Task: estimate the r²SCAN result for MnSr₄N₄ (space group Pnma).
Answer: distance to the next valence band of its spin 0.00 eV

Task: estimate the r²SCAN result for CuLuO₂ (space group R3̄m).
Answer: gap slope with pressure 21.7 meV/GPa, calculated gap slope with log volume -2.85 eV, calculated least direct gap slope with log volume 0.65 eV and hydrostatic bulk modulus 131 GPa

Q: What does r²SCAN give for Pt₂Ni₂V (space group C2/m)?
A: The mean spins with what they induce (V) is 0.78 μB.

Task: estimate the r²SCAN result for SnInHf₆ (space group P4/mmm).
Answer: elastic constant (C11) 151 GPa, elastic constant (C12) 95.3 GPa, elastic constant (C13) 92.6 GPa, elastic constant (C33) 151 GPa, elastic constant (C44) 89.1 GPa and elastic constant (C66) 89.1 GPa

Q: What does r²SCAN give for ZnRhTiMg (space group F4̄3m)?
A: The interband ε2 (3 eV) is 12 and the interband ε2 (5 eV) is 6.2.

Task: estimate the r2SCAN+rVV10 result for C₉H₆O₃W (space group P2₁/m).
Answer: electron density of states mass 2.3 m_e, effective density of conduction states at 300 K 8.5e+19 per cm³, distance to the next conduction band 0.11 eV, hole mass 17 m_e, hole density of states mass 14 m_e and effective density of valence states at 300 K 1.4e+21 per cm³

Task: estimate the r2SCAN+U result for MoCs₂F₇ (space group C2/c).
Answer: electron density of states mass 22 m_e, effective density of conduction states at 300 K 2.6e+21 per cm³, distance to the next conduction band of its spin 0.00 eV, distance to the conduction bottom of the other spin 0.59 eV, hole density of states mass 20 m_e and effective density of valence states at 300 K 2.3e+21 per cm³

Task: estimate the r²SCAN result for CuPt₃La₄ (space group Pmm2).
Answer: mean Bader basin volume (La) 22.8 Å³, mean Bader basin volume (Pt) 29.4 Å³ and mean Bader basin volume (Cu) 23.2 Å³